RPBE on rescaled r²SCAN geometries predicts that a free-standing 1.58 nm diameter [111] nanowire of Al (Fm-3m) (85 atoms per repeat) has a DOS at EF of 0.474 states/(eV atom).